Ba3Hf2O7 (space group I4/mmm) was studied in AMSET (on r2SCAN's bands), where its μn (photodiode) equals 28.2 cm2/V·s and its hole drift mobility in the photodiode equals 4.8 cm2/V·s. TiV6Cr (space group Pm-3) was studied in r2SCAN meta-GGA, where its ρ equals 6.10 g/cc, its decomposition energy ΔEd (compound minus competing phases) equals 103 meV per atom, its cohesive energy of the solid equals 4.43 eV per atom and its density of states at the Fermi level equals 0.67 per eV per atom.